DFT results

a learned potential, on a structure that the potential relaxed and DFT didn't predicts that CrMoO5 (C2/c) has a volume by a learned potential, on a structure that it relaxed and DFT didn't of 13.39 Å³ per atom, a formation energy by a learned potential, on a structure that it relaxed and DFT didn't of -1.877 eV per atom and an energy above rivals by a learned potential, on a structure that it relaxed and DFT didn't of 97 meV per atom.

r2SCAN+U+rVV10 gives triclinic Bi2CuCoO6 (P1) a formation energy of -1.16 eV/atom.

r2SCAN+rVV10 predicts that Ti2Se5 (P-1) has a formation energy of -1.11 eV/atom.

r2SCAN meta-GGA predicts that orthorhombic Li6TiSi (Pmn21) (remark: the magnetic order is undecided) has a largest atomic moment of 0.40 μB, a magnetisation of 0.00 T, a size of the spin polarisation at Fermi level of 0.00 % and a lead of parallel spins over the best other order of 0.0 meV per magnetic atom.

HSE06 hybrid DFT gives monoclinic Li5Cd4Al2VS12 (Pm) a theoretical least direct gap of 2.23 eV.

r2SCAN meta-GGA gives rhombohedral Ge3Si (R-3m) a formation energy of 0.17 eV/atom.

r2SCAN+rVV10 gives Ag3InI4 (Cm) (no spin) a density of 5.32 g/cm³ and a cohesive energy of 2.52 eV/atom.

r2SCAN meta-GGA gives MnV11N6H2 (Pm) a density of 6.17 g/cm³, an energy above competing phases of 42 meV/atom, a cohesive energy of 5.33 eV/atom and a states at Fermi level of 0.48 per eV per atom.

r2SCAN+rVV10 gives monoclinic Fe2Ga2Te5 (C2) a theoretical least direct gap of 0.17 eV.

r2SCAN+rVV10 predicts that hexagonal Ru3As2 (P63/mmc) has a formation energy of 0.11 eV/atom.

r2SCAN meta-GGA predicts that TaFeC (P4/mmm) has a density of 11.37 g/cm³, an energy above competing phases of 245 meV/atom, a cohesive energy of 6.96 eV/atom and a states at Fermi level of 0.39 per eV per atom.

HSE06 hybrid DFT predicts that rhombohedral Fe3ScO6 (R-3) has a largest atomic moment of 3.96 μB, a magnetisation of 0.00 T and a lead of parallel spins over the best other order of -207 meV per magnetic atom.